compound & system & theory & remark & result \\
\hline
GaAs (110) surface, otherwise clean & reaction PHC(CH3)3* → PH* + H* + CH2C(CH3)2(g) (β-hydride elimination; the group's β H atom goes to a surface As atom that is three or more bonds from its site) at two bonded surface atoms (Ga-PHC(CH3)3 and As-H), surface cell area 1.35 nm² & r²SCAN+rVV10 & - & zero-point energy difference between transition state and initial state -0.15 eV; zero-point energy correction to the reaction energy to the separated products -0.20 eV \\
silanol-terminated alpha-cristobalite SiO2 (101) surface, 4.9 OH nm⁻², all single silanols & etch step (*NH)(*O)2SiF + HF(g) + NH3(g) → (*O)2SiF2···*NH2 + NH3(g) (HF adding across the Si-N back bond, with NH3 as the proton's relay; NH in place of one of the site's O neighbours), surface unit cell of 1.63 nm² & r²SCAN+rVV10 & the saddle covers only a later part of the step & ΔE_ZPE for the barrier measured from the adsorbed state -0.05 eV; zero-point vibrational energy correction to the TS energy, with separated reactants as the zero of energy 0.17 eV \\